crystal	case	functional	remark	¹¹⁵In quadrupolar coupling constant C_Q [MHz]
amorphous InGaZnO4	In atom (bonded to 7 O; to 6 O without the defect; 3.08 Å from the defect) at interstitial H (charge -1; as a hydroxyl; nearest metals In at 2.4 Å, Zn at 2.5 Å, Ga at 2.6 Å, Zn at 2.9 Å and In at 3.0 Å)	HSE06 on r2SCAN geometries	such values missed their lab check, which had only other elements; a learned potential made the glass; the structure isn't a minimum in HSE06; it may ionize in a larger cell; metals trap two of the electrons, and in HSE06 such forms are almost never as stable as charge +1; the sign means little, as η is near 1	312